*CHCHCH → *CHCHC + *H on NiAl(100) (Al-terminated) | harmonic transition-state theory on r2SCAN+rVV10//rev-vdW-DF2 (remark: the same calculation in rev-vdW-DF2 missed its lab check on barriers) | log10 of the forward rate constant in s⁻¹ (200 °C): -8.5 | log10 of the forward rate constant in s⁻¹ (300 °C): -4.7 | log10 of the forward rate constant in s⁻¹ (400 °C): -2.0 | log10 of the backward rate constant in s⁻¹ (300 °C, per site at unit coverages): 3.3
the reaction NH* → H* + N* on Ir(100) | harmonic transition-state theory on RPBE//rev-vdW-DF2 | log10 of the forward rate constant in s⁻¹ (200 °C): 3.4 | log10 of the forward rate constant in s⁻¹ (300 °C): 5.1 | log10 of the forward rate constant in s⁻¹ (400 °C): 6.3 | log10 of the backward rate constant in s⁻¹ (300 °C, per site at unit coverages): 5.8
elementary step Co(CH2CHCH)(CO)3* → Co(CO)3* + CH2CHCH* on CoSi2(110) with mixed Co/Si termination | harmonic transition-state theory on optB88-vdW//rev-vdW-DF2 (remark: the same calculation in rev-vdW-DF2 missed its lab check on barriers; further bonds break past the saddle) | log10 of the forward rate constant in s⁻¹ (200 °C): 11.7 | log10 of the forward rate constant in s⁻¹ (300 °C): 12.0 | log10 of the forward rate constant in s⁻¹ (400 °C): 12.2 | log10 of the backward rate constant in s⁻¹ (300 °C, per site at unit coverages): -0.4
*CH3 + *O → *CH2 + *OH on Rh(100) | harmonic transition-state theory on optB88-vdW//rev-vdW-DF2 (remark: the same calculation in rev-vdW-DF2 missed its lab check on barriers) | log10 of the forward rate constant in s⁻¹ (200 °C, per site at unit coverages): 2.6 | log10 of the forward rate constant in s⁻¹ (300 °C, per site at unit coverages): 4.3 | log10 of the forward rate constant in s⁻¹ (400 °C, per site at unit coverages): 5.4 | log10 of the backward rate constant in s⁻¹ (300 °C, per site at unit coverages): 3.2